Computed values

[DFT-LDA] Ga4As3P (No. 215): energy of mixing from GaAs and GaP in the F-43m structure = 5.964 meV/atom